orthorhombic CaZr2TeO8 [No. 65], biaxial ε∥ = +3%, (001) plane
functional: HSEsol
lowest optical phonon at the zone centre (negative if imaginary): 104.4 cm⁻¹

tetragonal Cu2Bi2O2SSe [No. 99], uniaxial strain ε = +1.2% along [001]
functional: rVV10
lowest optical phonon at the zone centre (negative if imaginary): 41.56 cm⁻¹

In3AsS3 [Cm]
functional: HSE
lowest optical phonon at the zone centre (negative if imaginary): 38.21 cm⁻¹

tetragonal BaAuGa3 [No. 107]
functional: PET-OMat-S (machine-learned potential)
lowest optical phonon at the zone centre (negative if imaginary): 60.74 cm⁻¹

orthorhombic Pb2HgSnS4 [No. 25]
functional: PET-MAD-S 1.6 (machine-learned potential)
lowest optical phonon at the zone centre (negative if imaginary): -105.5 cm⁻¹

delafossite ScCuO2 [R-3m]
functional: r²SCAN
lowest optical phonon at the zone centre (negative if imaginary): 133.4 cm⁻¹
mean lattice thermal conductivity at 300 K: 27.11 W/(m K)
lattice thermal conductivity across the c axis at 300 K: 22.59 W/(m K)
lattice thermal conductivity along the c axis at 300 K: 36.15 W/(m K)
mean lattice thermal conductivity at 300 K with a single isotope of each element: 27.93 W/(m K)

monoclinic LaTe2 [No. 12], uniaxial strain ε = +0.75% along [100]
functional: GGA-PBEsol
lowest optical phonon at the zone centre (negative if imaginary): 39.14 cm⁻¹

Cu2CdGeS2Se2 [Fmm2], -1.2% biaxial strain in the (001) plane
functional: r²SCAN
lowest optical phonon at the zone centre (negative if imaginary): 52.43 cm⁻¹

CdPbAsSb [Cc]
functional: r²SCAN
lowest optical phonon at the zone centre (negative if imaginary): 32.23 cm⁻¹

cubic CsPN2 [No. 227]
functional: DFT-LDA
lowest optical phonon at the zone centre (negative if imaginary): 147.7 cm⁻¹

trigonal HfSn2Te6 [No. 164]
functional: optB88-vdW
lowest optical phonon at the zone centre (negative if imaginary): 10.21 cm⁻¹

Zr5VN6 [P-3m1]
functional: GGA-PBEsol
remark: not the ground state; doubtful
lowest optical phonon at the zone centre (negative if imaginary): 97.93 cm⁻¹